Simulation summary

Calculations on NbMn2 in I4/mmm with r²SCAN+rVV10 yield a largest atomic moment of 3.48 μB, a magnetisation of 0.00 T, a size of the spin polarisation at Fermi level of 0.00 % and a lead of parallel spins over the best other order of -114 meV per magnetic atom.